At the HSE06 level, an Au substitutional on Pd in SrPd4Bi2 (#140) (12.5% Au-doped) shows a N(E) within ~0.4 eV of EF of 0.413 states/eV per atom. At the PBEsol level, Fr2ZnF5 (#123) shows a N(E) within ~0.4 eV of EF of 0.786 states/eV per atom. At the PBEsol level, CrCdO6I (#149) (remark: not the ground state; without LO-TO splitting) shows a top zone-centre optical mode of 643 cm-1. According to rMS-RPBEl, Mg2Cd3S4Te (#160) has a computed maximum bandgap in the neighbourhood of the Fermi energy of 0.834 eV and a computed HOMO-LUMO energy gap ΔEHL of 0.834 eV. At the r2SCAN+SOC level, neutral Sc on the Ga site in Sc2CuGa2 (#127) (pure-element reservoirs, 30-atom supercell) (remark: doubtful: it includes the strain energy of another functional's geometry) shows a defect formation enthalpy ΔHf of 1.8 eV. According to r2SCAN, CoPd2Ni2 (#139) has a cell parameter a of 2.637 Å and a unit-cell edge length c of 18.02 Å. According to HSE06+D3, a 2D sheet of VTe2H (#160) (1-layer slab) has an effective mass of electrons of 0.48 m_0. According to PET-OMat-S (machine-learned potential), NbIr4Al5 (#123) has a volume of 14 A^3/atom. According to PBEsol, TiRhCoSn (#216) (remark: not the ground state) has a net spin moment of 0.4 Bohr magnetons per atom. At the LDA level, an In2O3(001) slab (#12) (13.2 Å thick layer) shows an electron affinity (EA) of 6.1 eV. In the lab, In2O3 (Ia-3) shows an electron affinity of 4.5 eV. At the r2SCAN level, a neutral O monovacancy in anatase TiO2 (#141) (O-rich limit, 30-atom supercell) shows a defect formation enthalpy ΔHf of 5.5 eV. At the PBEsol level, Ca6MoWO12 (#148) shows a ΔE_mix vs. R-3 Ca3MoO6 and R-3 Ca3WO6 of 1.181 meV atom⁻¹. According to PET-OMat-S (machine-learned potential), Pd4AuZn5 (#123) has a volume of 15 A^3/atom. At the PET-OMAD-S (machine-learned potential) level, a KBiSTe(11-20) slab (#160) (8.6 Å thick layer) shows a surface energy γ of 0.3 J/m^2. According to vdW-DF2, a Pb substitutional on Al in HfPdAgAl (#216) (substitution level 1/8) (remark: doubtful: it includes the strain energy of another functional's geometry) has a substitution energy of 1.6 eV. At the rVV10 level, a 2D sheet of DySI (#59) (1-layer slab) (remark: not the ground state; doubtful: the cells may be in different spin or electronic states, so their differences needn't come from the stated change) shows a largest local magnetic moment (spin contribution) of 4.810 μB. At the r2SCAN+SOC level, gamma′-Pt3Al shows a N(E) within ~0.4 eV of EF of 0.558 states/eV per atom. According to r2SCAN, a Sn2Se3(001) slab (#62) (7.1 Å thick layer) has a mean NN distance of 2.704 Å, a slab thickness d between the centres of the outermost atoms of 6.339 Å and a min. internuclear distance of 2.670 Å. At the HSE06 level, a Pb7S3Se4(100) slab (#12) (8.6 Å thick layer) shows a computed Eg of 1.0 eV. According to LDA, Pb substituting for In in La3RuIn (R3c) (1 in 6) (remark: doubtful: it includes the strain energy of another functional's geometry) has a substitution energy of -0.4 eV. According to PBEsol+SOC, TiVO4 (#44) has a largest local magnetic moment (spin contribution) of 0.912 μB and a magnitude of the largest atomic orbital magnetic moment of 0.032 μB. According to r2SCAN+SOC, neutral Zr on the Ge site (next to 6 Hf) in HfZrCGe (#187) (pure-element reservoirs, 32-atom supercell) (remark: doubtful: it includes the strain energy of another functional's geometry) has a defect formation enthalpy ΔHf of 2.4 eV. According to HISS, a PtSn2(010) slab (#14) (6.6 Å thick layer) has a computed Eg of 0.0 eV. At the PBEsol level, neutral Co on the Al site in kappa-carbide Co3AlC (cell size N_atoms = 35) shows a mean outward NN displacement Δr around the defect of -0.005 Å and a largest displacement of a host atom of 0.008 Å.